First-principles data

Formula  Case  Theory  Nearest-neighbor Ca-Te distance (charge state +1) [angstrom]  Displacement of Ca from the lattice site in charge state +1 [angstrom]  Nearest-neighbor Ca-Te distance (charge state -1) [angstrom]  Displacement of Ca from the lattice site in charge state -1 [angstrom]
monoclinic arsenic telluride  Ca_As defect, on the 4i site with 3 Te neighbours at a mean 2.67 Å  r²SCAN+rVV10  3.14  0.66  3.06  0.84